Computed values

r2SCAN run on Zr2Au (C2/m) finished: reflectance at a wavelength of 450 nm = 53 %, reflectance at a wavelength of 550 nm = 54 %, reflectance at a wavelength of 633 nm = 57 %, reflectance at a wavelength of 650 nm = 58 %
r2SCAN run on Y2Zr2GaSb (I4mm) finished: cell volume per atom = 24.9 A^3/atom
r2SCAN run on CoAlSi (#11) finished: unscreened intraband plasma energy = 4.30 eV, lowest of the three principal unscreened plasma energies = 4.04 eV, lowest plasmon frequency = 19.49 eV, total solar absorptance of an opaque surface = 50 %, daylight transmittance of a 10 nm film = 36 %, width of the hyperbolic frequency range = 0.00 eV
r2SCAN run on CuZn₂Ta₂O₈ (#15) finished: cohesive energy including spin-orbit coupling = 5.69 eV per atom